1. GdOBr (P4/nmm): PBE+D3(BJ) unit-cell edge length a 3.892 Å, unit-cell parameter c 7.932 Å, volumetric mass density 6.997 g/cm3, average nearest-neighbor distance 2.571 Å, d_min(Br–first shell) 3.174 Å, longest Br bond length in the first coordination shell 4.013 Å; vs experiment: a = 3.895, c = 8.116 Å